optB88-vdW//rev-vdW-DF2 predicts that the dissociation of adsorbed NH2N into adsorbed NHN and H on Ru(10-15) (remark: the same calculation in rev-vdW-DF2 missed its lab check) has an activation barrier from the adsorbed reactant of 0.71 eV.